Calculations on a silicon-on-boron substitution complexed with a silicon-on-arsenic substitution in cubic boron arsenide (No. 216) (charge 0, atom: As with 3 B at 2.06 Å and 1 Si at 2.28 Å, 2.3 Å from the defect) with HSE06 ΔSCF on r2SCAN geometries (remark: such values missed their lab check; one k-point can split like atoms by about 0.3 eV) yield a change in arsenic 3d binding energy from its perfect-crystal value of 0.13 eV.
Calculations on an arsenic vacancy defect complexed with a beryllium-on-gallium substitution in ZB gallium arsenide (charge +2, atom: As with 1 Be at 2.21 Å and 3 Ga at 2.45 to 2.47 Å, 2.2 Å from the defect) with r2SCAN ΔSCF (remark: such values missed their lab check; one k-point can split like atoms by about 0.3 eV) yield a change in arsenic 3d binding energy from its perfect-crystal value of 0.25 eV, an initial-state As 3d binding-energy shift with respect to the pristine crystal of 0.17 eV and a core-hole screening component of the arsenic 3d XPS chemical shift vs. the defect-free crystal of 0.08 eV.
With HSE06 ΔSCF, we obtain for an As atom (bonded to 1 Si at 2.34 Å, 1 Ga at 2.53 Å and 1 In at 2.72 Å; bonded to the added Si; 0.6 Å into the In0.5Ga0.5As from the interface) at a Ga dangling bond (backed by three As) with Si in place of the Ga (charge +2; 1.4 Å into the In0.5Ga0.5As from the interface) in a stack of Al2O3 on (110) In0.5Ga0.5As (remark: atoms' shifts narrowly missed their lab check; one small model of the interface; the alloy is an ordered stand-in) an As 3d BE shift vs. the same atom without the defect of 1.13 eV.
With PBEsol ΔSCF on HSE06 geometries, we obtain for an As atom (bonded to 1 As at 2.48 Å, 2 Ga at 2.49 to 2.57 Å and 1 Al at 2.72 Å; 2.5 Å from the defect's centre; 0.9 Å into the GaAs from the interface) at an As dangling bond (backed by two Ga and one Al) (charge +1; 1.0 Å into the GaAs from the interface) in a stack of Al2O3 on GaAs(001) (As-term.) (remark: atoms' shifts narrowly missed their lab check; one small model of the interface) a ΔE_B(As 3d) with respect to the mean E_B inside the GaAs without the defect of 0.43 eV, an initial-state (IS) core-level shift ΔE_IS of As 3d, with the mean binding energy inside the defect-free GaAs taken as zero of 0.47 eV and a total As 3d BE shift minus its initial-state part (ref. mean line inside defect-free GaAs) of -0.04 eV.